DFT results

Compound & Functional & Remark & Mean bond length [angstrom] & Formation energy per atom [eV per atom] \\
\hline
a-Al$_{0.43}$Mg$_{0.23}$Si$_{0.18}$B$_{0.16}$O$_{0.633}$N$_{0.561}$ & r²SCAN+rVV10 & a learned potential made the glass & 1.829 & -2.10 \\